Computed values

When K4P2O6·4H2O (Cc, no. 9) is calculated with r²SCAN, the shear modulus G is 13 GPa and the elastic modulus (E) is 36 GPa. We ran r²SCAN on cubic Laves phase PrPt2 and found that its shear modulus G is 71 GPa and its elastic modulus (E) is 187 GPa. When Ca3HfP2Se2 (R-3m, no. 166) is calculated with r²SCAN+rVV10, the shear modulus G is 50 GPa and the elastic modulus (E) is 122 GPa. We ran r²SCAN on TiMnAl (P3m1, no. 156) and found that its shear modulus G is 57 GPa and its elastic modulus (E) is 143 GPa. We ran r²SCAN on MgSc2Se4 (P21/c, no. 14) and found that its shear modulus G is 30 GPa and its elastic modulus (E) is 77 GPa. We ran r²SCAN on RbCuHfSeS2 (Cmcm) and found that its shear modulus G is 18 GPa and its elastic modulus (E) is 47 GPa. When Cs2Ta(O2)F5 (P1, no. 1) is calculated with r²SCAN+rVV10, the shear modulus G is 10 GPa and the elastic modulus (E) is 28 GPa. When TlCa2Mo2ReO12 (C2/c, no. 15) is calculated with r²SCAN, the shear modulus G is 23 GPa and the elastic modulus (E) is 60 GPa. We ran r²SCAN on Sr21Gd2O24 (P2/m) and found that its shear modulus G is 57 GPa and its elastic modulus (E) is 142 GPa. When Mn7Pt24Bi (Pm-3m, no. 221) is calculated with r²SCAN, the shear modulus G is 77 GPa and the elastic modulus (E) is 208 GPa. We ran r²SCAN on NiCu12Ga3 (P4/mmm) and found that its shear modulus G is 53 GPa and its elastic modulus (E) is 142 GPa. When Y2MgSe4 spinel is calculated with r²SCAN, the shear modulus G is 21 GPa and the elastic modulus (E) is 57 GPa. When Re2AlB2 (Cmmm, no. 65) is calculated with r²SCAN, the shear modulus G is 144 GPa and the elastic modulus (E) is 374 GPa. When Sr12GeAs3N4 (Pm, no. 6) is calculated with r²SCAN, the shear modulus G is 28 GPa and the elastic modulus (E) is 70 GPa. When Na6Ag4Mg5Si5O20 (I-4, no. 82) is calculated with r²SCAN+rVV10, the shear modulus G is 34 GPa and the elastic modulus (E) is 90 GPa. We ran r²SCAN on PbTa2O6 (P-31m, no. 162) and found that its shear modulus G is 46 GPa and its elastic modulus (E) is 120 GPa. We ran r²SCAN on Yb2Si5N8 (Cc) and found that its shear modulus G is 94 GPa and its elastic modulus (E) is 240 GPa. We ran r²SCAN+rVV10 on Ti13Se10S16 (P-3m1, no. 164) and found that its shear modulus G is 27 GPa and its elastic modulus (E) is 67 GPa. We ran r²SCAN on NiCo4Te4 (P-1, no. 2) and found that its shear modulus G is 15 GPa and its elastic modulus (E) is 41 GPa. We ran r²SCAN on B20 RhSi and found that its shear modulus G is 95 GPa and its elastic modulus (E) is 253 GPa. We ran r²SCAN+rVV10 on Bi2Ni5Co4S8 (C2/m, no. 12) and found that its shear modulus G is 55 GPa and its elastic modulus (E) is 142 GPa. We ran r²SCAN on Ti4Co7Ge (P-3m1, no. 164) and found that its shear modulus G is 60 GPa and its elastic modulus (E) is 161 GPa. When KY2PTe2 (P-3m1) is calculated with r²SCAN+rVV10, the shear modulus G is 30 GPa and the elastic modulus (E) is 74 GPa. When Sc2Ta2W3Re2 (P-3m1, no. 164) is calculated with r²SCAN+rVV10, the shear modulus G is 87 GPa and the elastic modulus (E) is 232 GPa.